| formula | symmetry | case | theory | remark | electron band mass [m_e] |
|---|---|---|---|---|---|
| trigonal ordered AgCl0.25I0.75 | P3m1, #156 | +2% [11-20] uniaxial strain | PBE+D3(BJ) | - | 0.24 |
| orthorhombic ordered Sn0.5Si0.25Ge0.25O2 | Pmmn, #59 | - | r²SCAN | - | 0.26 |
| AgLi2F3 | Immm | at 4.5 GPa | GGA-PBEsol | - | 0.69 |
| monoclinic ordered Ga0.2Al0.8Sb | Cm, #8 | (100)-plane biaxial strain: -2.4% | LDA | - | 0.15 |
| tetragonal ordered Mg0.75Cd0.125Zn0.125O | P4/mmm, #123 | -2% [001] uniaxial strain | GGA-PBEsol | - | 0.27 |
| LaZrTaO6 | P312 | - | GGA-PBE | doubtful | 2.03 |
| tetragonal C4 Hf1 Si3 | P-4m2, #115 | - | GGA-PBEsol | - | 0.37 |
| orthorhombic K1 O6 Sc1 Zr2 | Pmm2, #25 | - | r²SCAN | - | 2.69 |
| Pb2 S5 Sc2 | - | freestanding sheet | GGA-PBEsol | - | 0.78 |
| K2CaH2Cl2 | P4/mmm | - | WC | - | 0.82 |
| MgZnTe2 | P3m1 | -2.4% biaxial strain in the (0001) plane | PBE+D3 | - | 0.13 |
| monoclinic ordered Mg0.5Zn0.5O | Pm, #6 | - | vdW-DF-cx | - | 0.26 |
| rhombohedral Al1 Ga1 Mg3 O6 | R3m, #160 | +1.5% [0001] uniaxial strain | r2SCAN+rVV10 | - | 0.36 |
| Zr3SiO8 | Pmmm | - | GGA-PBEsol | - | 0.90 |
| rhombohedral Al3 O6 Y1 | R3, #146 | - | TPSS | - | 0.42 |
| trigonal ordered GaTe0.25Se0.5S0.25 | P3m1, #156 | - | r2SCAN+D3(BJ) | - | 0.18 |
| Ca2AlNbS6 | R3 | - | GGA-PBE | doubtful | 1.03 |
| orthorhombic Pb2 S6 Sn1 Ti1 | Amm2, #38 | - | GGA-PBEsol | - | 1.13 |
| ScGaInAlO6 | Cm | - | GGA-PBE | - | 0.34 |
| tetragonal Mg1 O4 Sn3 | P4mm, #99 | - | rev-vdW-DF2 | - | 0.49 |
| rutile nickel fluoride | - | - | GGA-PBEsol | - | 2.13 |
| tetragonal Al1 N2 Y1 | P4/mmm, #123 | - | LDA | doubtful | 0.27 |
| cubic Bi1 Ca1 K1 O6 Zr1 | F-43m, #216 | in the KCaZrNbO6 lattice | AM05 | - | 0.33 |
| W2Se3Te | P-3m1 | P-3m1 order with 24% unlike pairs | GLLB-SC | doubtful | 0.52 |